First-principles data

r²SCAN predicts that V_Al⁰ in Al₃Ta₅C [P6₃/mcm] has a vacancy-induced change in total magnetic moment of 0.00 μ_B.
r²SCAN gives Nb2Ru [P-3m1] an incompressibility of 228 GPa.
r²SCAN gives Ni₂₀B₈Cl [P1̄] (spin polarisation off) a ρ_calc of 7.67 g/cc, a cohesive energy E_c of 5.09 eV atom⁻¹ and a DOS(E_F) of 0.472 per eV per atom.
r²SCAN gives NbTaO₄ [C2/m] a ρ_calc of 8.07 g/cc, a formation energy with respect to competing phases of 13 meV atom⁻¹ and a cohesive energy E_c of 7.16 eV atom⁻¹.